Na3Ho2ErS6 (C2/m) was studied in DFT (r2SCAN), where its number of electrons in occupied 5d states per Ho atom equals 1.8, its number of electrons in occupied 5d states per Er atom equals 1.8, its number of electrons in occupied 3p states per S atom equals 4.9 and its VBM-referenced center of mass of the occupied S 3p partial DOS equals -1.59 eV. Ti6Co2Pt (Immm) was studied in DFT (r2SCAN), where its optical reflectivity R at 450 nm equals 55 %, its optical reflectivity R at 550 nm equals 57 %, its optical reflectivity R at 633 nm equals 58 % and its optical reflectivity R at 650 nm equals 58 %. BaMnSe2 (P2_1/c) was studied in r2SCAN+rVV10, where its shortest Mn–Se bond length equals 2.45 Å and its shortest Ba–Se bond length equals 3.19 Å. C30H30Er2N2O16 (P-1) was studied in hybrid DFT (HSE06) (remark: 4f levels left out), where its theoretical E_gap equals 4.42 eV.